## As2 K1 Ni2(001) slab in I4/mmm, no spin
PBE results
vacuum work function: 1.19 eV

## C1 In2 Nb2 in P$\bar{3}$m1
r2SCAN results
ρ$_{calc}$: 8.10 g/cc
energy above the lowest-energy combination of other phases: 112 meV per atom
atomization energy per atom: 5.36 eV/atom
D(E$_{F}$): 0.72 per eV per atom

## PbAl2S4 in I422
PBEsol results
net magnetic moment μ: 0.00 Bohr magnetons per atom

## Fe2 Pd1 Sb2 Te4 in P2$_{1}$/c
r2SCAN+rVV10 results
net magnetic moment μ: 0.00 Bohr magnetons per atom

## Ge4 O14 Pb3 Sn1 Zn1 in C2
r2SCAN results
average volume per atom: 14.2 Å^3/atom

## Al2 Se4 Sr1 in Cccm
r2SCAN+rVV10 results
ρ$_{calc}$: 4.09 g/cc
energy above the lowest-energy combination of other phases: 6 meV per atom
atomization energy per atom: 4.35 eV/atom

## Cd1 F2 I2 K2 in I4/mmm
rev-vdW-DF2 results
average volume per atom: 26.7 Å^3/atom

## B1 Ni6 Si2(11$\bar{2}$1) slab in P$\bar{6}$2m
r2SCAN results
adsorption energy of the undissociated H$_{2}$ molecule with the r²SCAN meta-GGA: -0.65 eV